Computed values

1. MgPdGa (Pnma), (100) surface, 11.6 Å film: r2SCAN DOS within ~0.2 eV of E_F 0.391 states/eV per atom
2. Ag8P(110) (I4/mmm, tetragonal), 12.1 Å thick layer: HSE06 DOS within ~0.2 eV of E_F 0.247 states/eV per atom
3. Ti4Nb4Rh (I4/mmm, tetragonal): r2SCAN DOS within ~0.2 eV of E_F 1.419 states/eV per atom
4. HfB2 (hafnium diboride), film, in (10-11) orientation,, ≈15 Å thick, Hf → V substitution at the outermost Hf sites: HSE06 DOS within ~0.2 eV of E_F 0.162 states/eV per atom
5. BaSrCuGe(11-20) (R3m, rhombohedral), 4.3 Å thick layer: PBEsol DOS within ~0.2 eV of E_F 0.667 states/eV per atom
6. Ca2Pd6Ga(001) (C2/m, monoclinic), 17.6 Å thick layer: LDA DOS within ~0.2 eV of E_F 0.409 states/eV per atom
7. CaPt2AlSi (P4/nmm, tetragonal): HSE06 DOS within ~0.2 eV of E_F 0.469 states/eV per atom
8. Ti2WGe2(100) (P4/mbm, tetragonal), 13.2 Å thick layer: HSE06 DOS within ~0.2 eV of E_F 0.426 states/eV per atom
9. MgLaPd2Zn (I-4m2): HSE06 DOS within ~0.2 eV of E_F 0.412 states/eV per atom
10. TaSn4S5Se5 (Cm, monoclinic), two-dimensional (2D) nanosheet, number of layers: 1: SG4 DOS within ~0.2 eV of E_F 0.112 states/eV per atom
11. CePd2In(10-10) (P6_3/mmc, hexagonal), 8.0 Å thick layer: HSE12s DOS within ~0.2 eV of E_F 0.574 states/eV per atom, degree of spin polarisation around E_F -0.80 %, maximum local spin moment 1.012 Bohr magnetons
12. TiTaB3(001) (Cmcm, orthorhombic), 9.2 Å thick layer: optB88-vdW DOS within ~0.2 eV of E_F 0.345 states/eV per atom
13. Fe2Pd8Au, film, in (001) orientation,, about 12 Å thick, orientation given in the ordered crystal's axes, with platinum in place of the outermost palladium: HSE06 (remark: doubtful: the cells may be in different spin or electronic states, so their differences needn't come from the stated change) DOS within ~0.2 eV of E_F 0.348 states/eV per atom, degree of spin polarisation around E_F -41.44 %, maximum local spin moment 3.838 Bohr magnetons
14. RhCo5Ni(11-20) (R3m, rhombohedral), 3.8 Å thick layer: r2SCAN DOS within ~0.2 eV of E_F 0.897 states/eV per atom, degree of spin polarisation around E_F -66.35 %, maximum local spin moment 2.146 Bohr magnetons
15. Pd3Au3Cu2(100) (Immm, orthorhombic), 9.8 Å thick layer: HSE12 DOS within ~0.2 eV of E_F 0.194 states/eV per atom
16. TaSn, (001) film, about 11 Å thick, with Pb for the outermost Sn: TM DOS within ~0.2 eV of E_F 0.479 states/eV per atom
17. Hf4ZrCu (P4/mmm), (110) surface, 8.8 Å film: TM DOS within ~0.2 eV of E_F 1.241 states/eV per atom
18. Ta8Pt (I4/mmm): HSE06 DOS within ~0.2 eV of E_F 0.552 states/eV per atom
19. Sc3SeS2 (Immm), (001) surface, 16.7 Å film: LDA DOS within ~0.2 eV of E_F 0.672 states/eV per atom
20. Ti3Ir(110) (Fm-3m, cubic), 11.0 Å thick layer: r²SCAN+SOC DOS within ~0.2 eV of E_F 1.561 states/eV per atom
21. Pd3InSn (C2/m, monoclinic): N12 DOS within ~0.2 eV of E_F 0.321 states/eV per atom
22. NaCl-type gadolinium monobismuthide: PBEsol (remark: doubtful: the average over energy may be far from the value at the Fermi level itself, and can even change the other way) DOS within ~0.2 eV of E_F 0.222 states/eV per atom, degree of spin polarisation around E_F -23.44 %
23. MoPt4 (I4/mmm, tetragonal): HSE06 DOS within ~0.2 eV of E_F 0.643 states/eV per atom
24. LaYRuCu(110) (F-43m, cubic), 4.9 Å thick layer: HSE06 DOS within ~0.2 eV of E_F 0.529 states/eV per atom